Computed values

Crystal, System, Method, Bond length O-As (at the defect) [Å]
low quartz (SiO2), "As–O defect pair (As(Si)–O(i)), charge 0, C1 symmetry", HSE06 at r2SCAN's lattice, 1.720